First-principles data

## CsHf4Zr2N7 in R-3m
r²SCAN results
K0: 182 GPa